DFT results

## tetragonal ZnCu$_{2}$GeTe$_{4}$ (I$\bar{4}$2m, tetragonal), wavelength: 250, thickness: 10
DFT (PBEsol) results
reflectance at 250 nm: 42 %
plasmonic quality −ε1/ε2 at 250 nm: 0.039
lightness L*: 67
redness a*: -3
yellowness b*: -1
chroma C*: 3